Calculated properties

Q: What does r2SCAN give for cleavage through a sheet of Al on Cu sites in the (111) plane of Cu (Fm-3m) (2.01 Al per nm² or 1 per 9 primitive cells of the plane, neutral cell, cut between atomic planes 2.06 Å apart)?
A: The rigid separation energy (at a rigid opening of 0.25 Å) is 0.283 J/m², the rigid separation energy (at a rigid opening of 0.45 Å) is 0.701 J/m², the rigid separation energy (at a rigid opening of 0.65 Å) is 1.137 J/m², the rigid separation energy (at a rigid opening of 0.9 Å) is 1.619 J/m², the rigid separation energy (at a rigid opening of 1.4 Å) is 2.305 J/m² and the rigid separation energy (at a rigid opening of 2.2 Å) is 2.836 J/m².

Task: estimate the r2SCAN result for brittle cleavage parallel to the (111) crystallographic plane of cubic hafnium nitride (Fm3̄m, no. 225) (cut between atomic planes 1.31 Å apart, with N outermost on one side and Hf on the other) (remark: r2SCAN probably overstates the clean faces' magnetism).
Answer: rigid separation energy (at a rigid opening of 0.15 Å) 0.194 J/m², rigid separation energy (at a rigid opening of 0.3 Å) 0.696 J/m², rigid separation energy (at a rigid opening of 0.45 Å) 1.392 J/m², rigid separation energy (at a rigid opening of 0.6 Å) 2.192 J/m², rigid separation energy (at a rigid opening of 0.72 Å) 2.865 J/m² and rigid separation energy (at a rigid opening of 0.8 Å) 3.315 J/m²